Simulation summary

Task: estimate the rev-vdW-DF2 result for Cl8OPSb (space group Pnma) (at a pressure of 1 GPa).
Answer: calculated smallest direct gap 1.872 eV

Task: estimate the r2SCAN result for Cu2CdSiSe2Te2 (space group C2).
Answer: calculated smallest direct gap 0.703 eV